Computed values

According to rVV10, triclinic Pd4Se2Te3S3 (#1) has a mean nearest-neighbor distance d_NN(Te) of 2.590 Å.